Computed values

When C2SiTi (R3m) is calculated with MACE-MPA-0 (machine-learned potential), the single-crystal elastic constant C44 is 57.39 GPa and the Poisson's ratio (Voigt–Reuss–Hill average) is 0.333.